At the r2SCAN+D3 level, ZrIr in Pm-3m shows an Ir spin magnetic moment m_s of 0.00 μ_B.
At the PBE0 level, rutile iridium oxide shows an Ir spin magnetic moment m_s of 0.11 μ_B.
At the BEEF-vdW level, HoIr in No. 221 (remark: 4f moments left out) shows an Ir spin magnetic moment m_s of 0.00 μ_B.